C15b Laves phase MgCu4Sn, +2% equibiaxial strain in (001) by r2SCAN → near-Fermi-level density of states (DOS, window half-width ≈ 0.2 eV) 0.149 states/eV per atom, energy difference ΔE with respect to the unstrained lattice 6.915 meV per atom, mean biaxial stress (tension positive) 3.693 GPa
Cu1 Mg1 Na1 Se4 Sn1 (space group I-4) by PBEsol → lowest optical-branch frequency at the BZ center (negative for an imaginary mode) 46.40 cm-1